DFT results

As2 Cu3 Rb1 Sn1 [Pnma]; a learned potential, which relaxed it where DFT didn't; volume from machine-learning force field relaxation without DFT refinement: 21.66 Å^3/atom; formation energy (MLIP relaxation, no DFT): -0.136 eV atom⁻¹; ML-predicted energy above hull at the ML-relaxed geometry: 95 meV/atom
beta-MgMoO4; DFT-r2SCAN; density: 3.81 g/cc; ΔE vs. competing phases: -46 meV/atom; atomization energy per atom: 5.61 eV atom⁻¹
Al2 Th1 [Fd-3m]; DFT-r2SCAN; total magnetic moment per atom: 0.00 μ_B/atom
Co3Fe6Ga3O16 [R3m]; r²SCAN+U; calculated band-gap energy: 0.44 eV